First-principles data

LDA on r2SCAN+rVV10 geometries predicts that a substrate-free Hf$_{0.5}$Zr$_{0.5}$O$_2$ film 6 cation layers thick, cut parallel to the ($\bar{1}$11) plane of the monoclinic P21/c crystal (Hf and Zr in alternate planes, bare, 2 Sm on Hf sites and 1 O vacancy per 44 Å² cell, dopants in the outermost cation layer) (remark: not checked against measurements) has an E$_{sol}$(Sm), bixbyite Sm$_2$O$_3$ consumed, monoclinic HfO$_2$ released of -0.541 eV per Sm and a ΔE$_{vac}$(doped) − ΔE$_{vac}$(undoped) with ΔE$_{vac}$ taken as dopant-side face minus far face of -1.21 eV.

one-shot HSE06 on r2SCAN+rVV10 orbitals and geometries gives a substrate-free ZrO$_2$ film 6 cation layers thick, cut parallel to the (101) plane of the tetragonal P42/nmc crystal (Miller indices based on a 3.6 × 3.6 × 5.2 Å unit cell, unpassivated, 2 Sm_Zr + 1 V_O per 45 Å² cell, Sm in the first subsurface cation layer) (remark: not checked against measurements) an E$_{sol}$(Sm), bixbyite Sm$_2$O$_3$ consumed, monoclinic ZrO$_2$ released of -0.635 eV per Sm.